Simulation summary

- gaseous Si(SiH3)2⁻, doublet, anion of: bis(silyl)silicon: ωB97X-D3(BJ) Hirshfeld charge on the central Si atom -0.39 e, Hirshfeld charge on each silyl ligand -0.30 e, Hirshfeld spin population on the central Si atom 0.73, Hirshfeld spin population on each silyl ligand 0.14
- gaseous Si(SiH3)F, name: fluoro(silyl)silicon: ωB97X-D3(BJ) Hirshfeld charge on the central Si atom 0.26 e, Hirshfeld charge on the silyl ligand -0.06 e, Hirshfeld charge on the F atom -0.20 e
- gaseous Si(SiH3)Cl2⁺, singlet, cation of: dichloro(silyl)silicon: ωB97X-D3(BJ) Hirshfeld charge on the central Si atom 0.51 e, Hirshfeld charge on the silyl ligand 0.33 e, Hirshfeld charge on each Cl atom 0.08 e
- gaseous Si(SiH3)2, name: bis(silyl)silicon: ωB97X-D3(BJ) Hirshfeld charge on the central Si atom 0.08 e, Hirshfeld charge on each silyl ligand -0.04 e